Computed values

1. Ti$_2$TaVN$_2$ (P4mm, no. 99): r²SCAN (remark: doubtful: the cell and its end members may not have kept one structure) mixing energy relative to TiVN and TiTaN in the P4/nmm structure 34.31 meV/atom